First-principles data

HSE06 hybrid DFT gives tetragonal BaPt$_{3}$Ga$_{4}$ (#123) a softest optical mode frequency at q = 0 (negative if unstable) of 51.95 1/cm. DFT (PBEsol) predicts that rhombohedral MgCd$_{4}$S$_{2}$Se$_{3}$ (#160) (uniaxial strain ∥ [0001]: -4.5%, transverse dimensions constant) has a softest optical mode frequency at q = 0 (negative if unstable) of 22.69 1/cm. PET-OMat-S (machine-learned potential) predicts that rhombohedral KCoS$_{2}$ (#160) has a softest optical mode frequency at q = 0 (negative if unstable) of 106.6 1/cm. DFT (PBEsol) predicts that trigonal B$_{2}$Al$_{4}$P$_{5}$As (#156) has a softest optical mode frequency at q = 0 (negative if unstable) of 55.39 1/cm. r2SCAN meta-GGA gives monoclinic Sr$_{2}$InBiO$_{6}$ (#12) a softest optical mode frequency at q = 0 (negative if unstable) of 67.81 1/cm, a mean clamped-ion dielectric constant of 4.766 and a n$_{∞}$ (orientational average) of 2.183. PET-OMAD-S (machine-learned potential) gives monoclinic Sr$_{2}$BaPbTe$_{4}$ (#10) a softest optical mode frequency at q = 0 (negative if unstable) of 32.38 1/cm. r2SCAN meta-GGA predicts that hexagonal MnIn (#191) (-2% strain applied along the [11$\bar{2}$0] axis) has a softest optical mode frequency at q = 0 (negative if unstable) of 51.04 1/cm. r2SCAN meta-GGA gives monoclinic ordered Mg$_{0.5}$Cd$_{0.5}$Se (#8) (P = 1 GPa) a softest optical mode frequency at q = 0 (negative if unstable) of 36.54 1/cm, a mean clamped-ion dielectric constant of 5.167 and a n$_{∞}$ (orientational average) of 2.273. r2SCAN meta-GGA predicts that trigonal InAl$_{2}$NP$_{2}$ (#156) (P = 4 GPa) has a softest optical mode frequency at q = 0 (negative if unstable) of 73.72 1/cm. optB88-vdW gives hexagonal AuRhO$_{2}$ (#194) a softest optical mode frequency at q = 0 (negative if unstable) of 42.88 1/cm. DFT (PBEsol) predicts that trigonal ordered Sn$_{0.25}$Si$_{0.75}$ (#164) (P = 4.5 GPa) has a softest optical mode frequency at q = 0 (negative if unstable) of 43.76 1/cm, a direction-averaged lattice contribution to the thermal conductivity at 300 K of 29.38 W/(m K), a phonon thermal conductivity perpendicular to the c-axis at 300 K of 34.93 W/(m K), a phonon thermal conductivity along the c-axis at 300 K of 18.28 W/(m K) and a κ$_{l}$,avg (300 K, no isotope scattering) of 31.49 W/(m K). DFT (PBEsol) gives monoclinic Ca$_{2}$Hf$_{3}$O$_{8}$ (#12) a softest optical mode frequency at q = 0 (negative if unstable) of 86.18 1/cm, a mean clamped-ion dielectric constant of 3.903 and a n$_{∞}$ (orientational average) of 1.976. r2SCAN meta-GGA gives SrPbF6 (R-3) (+6.75% shear strain between [1-100] and [11-20]) a softest optical mode frequency at q = 0 (negative if unstable) of 26.21 1/cm, a mean clamped-ion dielectric constant of 1.961 and a n$_{∞}$ (orientational average) of 1.400. DFT (PBEsol) gives tetragonal Zr$_{4}$Nb$_{3}$ (#139) (at the lattice parameters of Ta$_{4}$Nb$_{3}$) a softest optical mode frequency at q = 0 (negative if unstable) of 54.98 1/cm. r2SCAN+rVV10 gives trigonal HfSn$_{2}$SSe$_{5}$ (#156) a softest optical mode frequency at q = 0 (negative if unstable) of 17.79 1/cm. DFT (PBEsol) gives hexagonal HfTa$_{2}$ (#191) a softest optical mode frequency at q = 0 (negative if unstable) of -81.55 1/cm. DFT (PBEsol) predicts that orthorhombic CaMgAgAuZn (#20) has a softest optical mode frequency at q = 0 (negative if unstable) of 29.77 1/cm. PET-OMAD-S (machine-learned potential) gives hexagonal TiRuPt (#194) a softest optical mode frequency at q = 0 (negative if unstable) of 84.64 1/cm. HSE06 hybrid DFT predicts that triclinic Sb$_{3}$AsNb$_{4}$O$_{16}$ (#1) has a softest optical mode frequency at q = 0 (negative if unstable) of 63.25 1/cm. DFT-LDA predicts that orthorhombic Rb$_{2}$TlI$_{3}$ (#71) (-0.75% equibiaxial strain in (001)) has a softest optical mode frequency at q = 0 (negative if unstable) of 24.10 1/cm. r2SCAN meta-GGA gives trigonal Ca$_{3}$Zn$_{5}$O$_{8}$ (#156) a softest optical mode frequency at q = 0 (negative if unstable) of 22.71 1/cm, a direction-averaged lattice contribution to the thermal conductivity at 300 K of 6.910 W/(m K), a phonon thermal conductivity perpendicular to the c-axis at 300 K of 8.784 W/(m K), a phonon thermal conductivity along the c-axis at 300 K of 3.161 W/(m K) and a κ$_{l}$,avg (300 K, no isotope scattering) of 7.041 W/(m K). MACE-MPA-0 (machine-learned potential) gives rhombohedral SrNiAuZn (#160) (at the lattice parameters of SrNiCuZn) a softest optical mode frequency at q = 0 (negative if unstable) of 78.11 1/cm. r2SCAN meta-GGA predicts that Sr2CdAsSb (Cmc21) has a softest optical mode frequency at q = 0 (negative if unstable) of 51.34 1/cm. PET-MAD-S 1.6+D3(BJ) (machine-learned potential) predicts that Y2CBr2 (R-3m) (+3.6% shear strain between [11-20] and [0001]) has a softest optical mode frequency at q = 0 (negative if unstable) of 79.08 1/cm. DFT (PBEsol) gives orthorhombic WPt$_{2}$ (#71) (P = 12 GPa) a softest optical mode frequency at q = 0 (negative if unstable) of 120.6 1/cm. DFT (PBEsol) predicts that rhombohedral Ir$_{2}$CuAl$_{4}$ (#166) (sheared by +2.25% between the [1$\bar{1}$00] and [11$\bar{2}$0] axes) has a softest optical mode frequency at q = 0 (negative if unstable) of 67.53 1/cm. MACE-MPA-0 (machine-learned potential) gives monoclinic AgNb$_{3}$O$_{8}$ (#15) a softest optical mode frequency at q = 0 (negative if unstable) of 61.55 1/cm. DFT (PBEsol) predicts that tetragonal Rb$_{2}$NaAuO (#123) has a softest optical mode frequency at q = 0 (negative if unstable) of 19.04 1/cm. r2SCAN meta-GGA gives Cd2BiSbO6 (R-3) a softest optical mode frequency at q = 0 (negative if unstable) of 71.15 1/cm. HSE06 hybrid DFT predicts that monoclinic InAl$_{3}$P$_{2}$Sb$_{2}$ (#8) has a softest optical mode frequency at q = 0 (negative if unstable) of 56.24 1/cm. rVV10 predicts that orthorhombic LaBrI$_{2}$ (#63) (+1.5% equibiaxial strain in (010)) has a softest optical mode frequency at q = 0 (negative if unstable) of 46.76 1/cm. r2SCAN meta-GGA gives orthorhombic PbGe$_{2}$S$_{6}$ (#43) a softest optical mode frequency at q = 0 (negative if unstable) of 32.83 1/cm and a n$_{∞}$ (orientational average) of 2.354.